Simulation summary

HISS gives H_i in a-Ga-Zn-O (Ga:Zn = 2:1) (structure 1, 168 atoms per cell, EF = EC, μ = ½E(H2)) (remark: a learned potential made the glass; not checked against measurements; includes a lasting rearrangement of the glass) a formation energy of a hydroxyl with two nearby trapped electrons at the most stable site in charge state -1 of -0.47 eV.
HSE06 (relaxed in HSE06) gives an O vacancy in amorphous InGaZnO4 of low density (5.53 g/cm³) (168-atom sample no. 2, Fermi level at the conduction band minimum, against ½O2) (remark: a learned potential made the glass; not checked against measurements) a minimum formation energy among the sites for charge +2 of 2.67 eV and a minimum formation energy among the sites for charge 0 of 2.74 eV.